Simulation summary

r²SCAN predicts that Hf4Ga2CN in No. 164 (remark: metallic, and in good metals electrons carry most of the heat) has an electronic contribution to the thermal conductivity at room temperature (Wiedemann–Franz law) of 24 W/m-K, a Pugh ratio (K/G) of 1.48, a v_l of 5.11 km/s, a speed of sound (transverse waves) of 3.04 km/s, an average elastic wave velocity v_m of 3.37 km/s, a Debye characteristic temperature of 400 K and a minimum lattice thermal conductivity κ_min of 0.99 W/m-K. r²SCAN predicts that Li2In in Cmcm (remark: metallic, and in good metals electrons carry most of the heat) has an electronic contribution to the thermal conductivity at room temperature (Wiedemann–Franz law) of 48 W/m-K, a Pugh ratio (K/G) of 1.33, a v_l of 4.00 km/s, a speed of sound (transverse waves) of 2.45 km/s, an average elastic wave velocity v_m of 2.70 km/s, a Debye characteristic temperature of 304 K and a minimum lattice thermal conductivity κ_min of 0.71 W/m-K. r²SCAN gives Y3MgO in Pm-3m (remark: metallic, and in good metals electrons carry most of the heat) an electronic contribution to the thermal conductivity at room temperature (Wiedemann–Franz law) of 25 W/m-K, a Pugh ratio (K/G) of 1.41, a v_l of 5.65 km/s, a speed of sound (transverse waves) of 3.41 km/s, an average elastic wave velocity v_m of 3.77 km/s, a Debye characteristic temperature of 397 K and a minimum lattice thermal conductivity κ_min of 0.87 W/m-K. r²SCAN predicts that Nb2W4Mo3 in No. 164 (remark: metallic, and in good metals electrons carry most of the heat) has an electronic contribution to the thermal conductivity at room temperature (Wiedemann–Franz law) of 140 W/m-K, a Pugh ratio (K/G) of 2.23, a v_l of 5.60 km/s, a speed of sound (transverse waves) of 2.96 km/s, an average elastic wave velocity v_m of 3.31 km/s, a Debye characteristic temperature of 390 K and a minimum lattice thermal conductivity κ_min of 1.0 W/m-K. r²SCAN predicts that LaPdAuIn in R3m (remark: metallic, and in good metals electrons carry most of the heat) has an electronic contribution to the thermal conductivity at room temperature (Wiedemann–Franz law) of 21 W/m-K, a Pugh ratio (K/G) of 3.09, a v_l of 3.37 km/s, a speed of sound (transverse waves) of 1.60 km/s, an average elastic wave velocity v_m of 1.80 km/s, a Debye characteristic temperature of 188 K and a minimum lattice thermal conductivity κ_min of 0.45 W/m-K. r²SCAN gives ErPtSn in P-62m (remark: metallic, and in good metals electrons carry most of the heat) an electronic contribution to the thermal conductivity at room temperature (Wiedemann–Franz law) of 24 W/m-K, a Pugh ratio (K/G) of 2.02, a v_l of 4.04 km/s, a speed of sound (transverse waves) of 2.21 km/s, an average elastic wave velocity v_m of 2.46 km/s, a Debye characteristic temperature of 265 K and a minimum lattice thermal conductivity κ_min of 0.62 W/m-K. r²SCAN predicts that NbH in Cccm (remark: metallic, and in good metals electrons carry most of the heat) has an electronic contribution to the thermal conductivity at room temperature (Wiedemann–Franz law) of 79 W/m-K, a Pugh ratio (K/G) of 2.77, a v_l of 6.10 km/s, a speed of sound (transverse waves) of 3.01 km/s, an average elastic wave velocity v_m of 3.38 km/s, a Debye characteristic temperature of 461 K and a minimum lattice thermal conductivity κ_min of 1.4 W/m-K. r²SCAN gives Ca3Rh8B6 in Fmmm (remark: metallic, and in good metals electrons carry most of the heat) an electronic contribution to the thermal conductivity at room temperature (Wiedemann–Franz law) of 29 W/m-K, a Pugh ratio (K/G) of 1.91, a v_l of 6.49 km/s, a speed of sound (transverse waves) of 3.60 km/s, an average elastic wave velocity v_m of 4.01 km/s, a Debye characteristic temperature of 503 K and a minimum lattice thermal conductivity κ_min of 1.4 W/m-K. r²SCAN gives Dy3SnC in Pm-3m (remark: metallic, and in good metals electrons carry most of the heat) an electronic contribution to the thermal conductivity at room temperature (Wiedemann–Franz law) of 22 W/m-K, a Pugh ratio (K/G) of 1.31, a v_l of 4.51 km/s, a speed of sound (transverse waves) of 2.78 km/s, an average elastic wave velocity v_m of 3.06 km/s, a Debye characteristic temperature of 320 K and a minimum lattice thermal conductivity κ_min of 0.69 W/m-K. r²SCAN predicts that scandium monoxide in No. 194 (remark: metallic, and in good metals electrons carry most of the heat) has an electronic contribution to the thermal conductivity at room temperature (Wiedemann–Franz law) of 25 W/m-K, a Pugh ratio (K/G) of 1.45, a v_l of 8.94 km/s, a speed of sound (transverse waves) of 5.36 km/s, an average elastic wave velocity v_m of 5.93 km/s, a Debye characteristic temperature of 792 K and a minimum lattice thermal conductivity κ_min of 2.2 W/m-K. r²SCAN gives Zr2NbC3 in No. 62 (remark: metallic, and in good metals electrons carry most of the heat) an electronic contribution to the thermal conductivity at room temperature (Wiedemann–Franz law) of 23 W/m-K, a Pugh ratio (K/G) of 1.34, a v_l of 8.59 km/s, a speed of sound (transverse waves) of 5.26 km/s, an average elastic wave velocity v_m of 5.80 km/s, a Debye characteristic temperature of 746 K and a minimum lattice thermal conductivity κ_min of 2.0 W/m-K. r²SCAN predicts that Sc4GeTe3 in No. 65 (remark: metallic, and in good metals electrons carry most of the heat) has an electronic contribution to the thermal conductivity at room temperature (Wiedemann–Franz law) of 21 W/m-K, a Pugh ratio (K/G) of 1.62, a v_l of 4.83 km/s, a speed of sound (transverse waves) of 2.81 km/s, an average elastic wave velocity v_m of 3.12 km/s, a Debye characteristic temperature of 320 K and a minimum lattice thermal conductivity κ_min of 0.69 W/m-K.